Computed values

## C_i near the Al2O3/4H-SiC(0001) interface, 4.4 Å deep in the 4H-SiC from interface 1, Si face (0001) in contact with Al2O3, bonds to 1 C + 2 Si in charge state +2, to 1 C + 3 Si in charge state -2
HSE06 results
remark: one site in one model; this method missed its lab check
isotropic C-13 hyperfine coupling of the atom with the most spin (charge state +1): 24.4 MHz